[GGA-PBEsol] Ti8C3N [C222]: formation enthalpy = -0.87 eV atom⁻¹
[GGA-PBE] Ta5NbN6 [Cm] (remark: doubtful): density of states within about 0.4 eV of the Fermi energy = 0.118 states/eV per atom
[rev-vdW-DF2] TaMoSe3Te [P3m1], Sb replacing Se (Sb_{Se}) (site 2 of 3), dopant: Sb, 16.7%: density of states within about 0.4 eV of the Fermi energy = 0.392 states/eV per atom
[PBE+D3] BaSnF4 [P4/nmm], sheet, 1 layer: calculated bandgap = 4.44 eV
[WC] Ti3Se4 [P63/m]: density of states within about 0.4 eV of the Fermi energy = 0.623 states/eV per atom
[EAM (force field)] MgAl (001) [P2/m], t_film = 7.6 Å: surface energy γ = 0.61 J/m²
[vdW-DF-cx] tantalum pentoxide [Cmmm]: calculated widest gap in the density of states around EF = 2.004 eV, calculated occupied-unoccupied gap = 2.004 eV [lab value: Ta2O5 (phase not stated): band gap 3.9 eV]
[PET-OMat-S+D3(BJ) (machine-learned potential)] BaSbBr (010) [Fdd2], t_film = 12.8 Å: surface energy γ = 0.39 J/m²
[HSE06@PBE] Bi3SbTe6 [Cm], 2D slab, 1L: ionisation energy = 5.46 eV
[HSE] α-cristobalite-like carbon dioxide (001) [P41212], t_film = 4.2 Å: calculated bandgap = 7.32 eV
[PBE+D2] RhCo (11-20) [R-3m], t_film = 7.8 Å: vacuum work function = 4.38 eV
[HSEsol] HfSnS2Se2 [Pm]: calculated bandgap = 0.00 eV
[HSE06@PBE] stishovite (SiO2) [P42/mnm], (001) surface, 5.4 Å film: CBM depth below vacuum = 3.24 eV [lab value: SiO2 (amorphous): electron affinity 0.9 eV (300 K, approximate)]
[WC] BaAgAs [P63/mmc], (11-20) surface, 11.4 Å film: surface energy γ = 0.95 J/m²
[HSEsol] Al2PAs (11-20) [R3m], t_film = 11.9 Å: calculated min. direct gap = 2.185 eV
[GGA-PBE] TiSi2C3 [P63mc], N substituting for C (next to 1 Si and 3 Ti), 5.56% N (remark: doubtful: the moment doesn't fit the electron count, so bands are partly filled on this k-mesh): calculated widest gap in the density of states around EF = 0.899 eV, calculated occupied-unoccupied gap = 0.000 eV
[GGA-PBEsol] CeLaH4 [R-3m], neutral Ce-on-La antisite, 24-atom cell: M_tot per cell = 4.103 Bohr magnetons, maximum atom-resolved spin moment = 0.744 Bohr magnetons
[r2SCAN+D3(BJ)] ZrCl3 [P63/mcm], neutral Zr vacancy, 24-atom cell, Cl-rich: defect formation energy = -6.91 eV
[PBE+D3(BJ)] MoSeTe [P63mc], 2D slab, 1L: calculated min. direct gap = 1.384 eV
[r²SCAN] KCaCO3F (11-20) [P-6m2], t_film = 7.7 Å: CBM depth below vacuum = 1.40 eV
[GGA-PBE] RbScO2 [P63/mmc]: calculated bandgap = 3.49 eV
[SevenNet-l3i5 (machine-learned potential)] HfZrO4 [Pc]: formation enthalpy = -3.42 eV atom⁻¹
[vdW-DF-cx] NbS2Cl2 [C2/m], neutral S-on-Cl antisite defect (S_{Cl}), 30-atom supercell, referenced to the pure elements (remark: doubtful: it includes the strain energy of another functional's geometry): defect formation energy = 1.70 eV
[GGA-PBE] Al2InGaSe4, neutral Al vacancy (V_{Al}) (next to 1 In and 3 Se) in a sheet, 32-site supercell: height difference Δz between the highest and lowest atoms = 5.203 angstrom, average outward displacement of the defect's nearest neighbors = -0.546 angstrom, maximum change in position of a host atom = 1.207 angstrom